Calculated properties

Compound, Symmetry, Case, Theory, Result
ordered Ga0.75Al0.25N, P-43m, +2% biaxial strain parallel to (001), DFT-PBEsol, ΔE vs. the undeformed cell 6.784 meV/atom; average in-plane stress (tensile positive) 4.850 GPa
ordered AlSb0.25As0.75, P-43m, uniaxial [001] strain of +1.5%, DFT-PBE, effective mass of electrons 0.13 mₑ